First-principles data

Within r2SCAN + T-matrix and Boltzmann transport, Li on Ga's site in ZnInGaO4 [R3m] (ordered model, charge -2, no free-carrier scattering, 1e20 defects/cm³, averaged over directions) (remark: this method missed its lab check on dopants that give free carriers; the defect's scattering is probably a little low; the real, disordered material conducts heat much less well; probably a little high, from the phonon mesh) is found to have a reduction of the lattice thermal conductivity at 300 K of 15 % and an added thermal resistivity at 300 K of 7.1 m K/kW.